First-principles data

Q: What does r²SCAN give for Ga_B in AgBC₄N₄ (space group No. 215) (sublattice concentration 1/4)?
A: The a is 5.845 Å, the mean dopant-site bond length (CN = 4) is 1.948 Å and the per-atom volume change ΔV/V0 is 5.363 %.